{"compound": "Ca3YPt4", "space_group": "I4/mmm", "system": "neutral Pt vacancy, 32-atom cell, from the pure elements", "method": "optB88-vdW", "remark": "doubtful: it includes the strain energy of another functional's geometry", "formation enthalpy [eV]": 2.02}
{"compound": "cubic scandium indium nitride Sc₆In₂N", "space_group": "Fm3̄m", "system": "neutral native In interstitial, 36-atom cell, from the pure elements", "method": "DFT-PBEsol", "formation enthalpy [eV]": 3.14}